Q: What does r2SCAN give for a (310)-oriented surface of Tm3PbC [Pm-3m, cubic]?
A: The work function is 3.19 eV.

Q: What does r2SCAN give for KMn6O12 [I4/m]?
A: The largest atomic moment is 3.01 μB, the magnetisation is 0.06 T and the lead of parallel spins over the best other order is -35 meV per magnetic atom.

Task: estimate the r2SCAN's bands fitted to HSE06's (with spin-orbit coupling) result for GeS2 [I-42d].
Answer: band gap of the bands used, in HSE06 with spin-orbit coupling 3.69 eV

Task: estimate the HSE06, with r2SCAN's spin-orbit correction result for SnGeS3 [P21/c].
Answer: calculated band gap in the photodiode 2.16 eV

Q: What does r2SCAN give for CuPt-ordered In0.5Ga0.5P [R3m, rhombohedral]?
A: The lattice thermal conductivity in its best direction at 300 K by the Boltzmann equation in r2SCAN is 45.66 W/(m K) and the rise in the lattice thermal conductivity in r2SCAN at 300 K with one isotope of each element is 2.66 %.

Q: What does r2SCAN give for a (021)-oriented surface of Pd2PtCu [Cmmm, orthorhombic]?
A: The surface energy is 1.64 J/m².

Task: estimate the r2SCAN+rVV10 result for BiPt2Te3 [P3m1, trigonal].
Answer: energy of formation -0.40 eV per atom

Q: What does HSE06 give for Li2TiO3 [C2/m, monoclinic]?
A: The calculated band gap is 4.72 eV.